Simulation summary

CuTiO3 (P-1) was studied in r²SCAN, where its maximum on-site magnetic moment equals 0.66 μ_B, its saturation magnetization equals 0.00 T and its FM stabilisation energy against the most favourable competing order equals -10 meV per magnetic atom.
Within r²SCAN, a (102) slab of Pd2AgZn (P4/mmm) is found to have a surface energy σ of 1.3 J m-2.
Within r²SCAN, YScO2(O2) (Cm) is found to have a ρ of 4.67 g/cm^3, an energy relative to competing phases of 77 meV per atom and an E_coh of 6.39 eV/atom.
Within r²SCAN, KPt2Zn2 (I4/mmm) is found to have a ρ of 9.40 g/cm^3, an energy relative to competing phases of 160 meV per atom, an E_coh of 3.38 eV/atom and a density of states at the Fermi level of 0.27 per eV per atom.